{"compound": "Au", "space_group": "#225", "system": "fully relaxed (111)[1-10] shear deformation", "method": "RPBE", "remark": "not checked against measurements; so low a stress is rough, and there may be a later peak", "engineering shear strain at the peak stress [%]": 8.8}